DFT results

With HSE06, we obtain for an indium atom occupying a tin lattice site in rutile tin dioxide (charge 0, spin 1/2, about Cs symmetry, nucleus: Sn with 6 O at 2.01 to 2.17 Å, 2.17 Å from the atom with the most spin) (remark: the isotropic part lacks core polarization) an A(¹¹⁹Sn) principal value (smallest in magnitude) of 93.4 MHz, a principal ¹¹⁹Sn hyperfine coupling constant of intermediate magnitude of 100 MHz and an A(¹¹⁹Sn) principal value (largest in magnitude) of 113 MHz.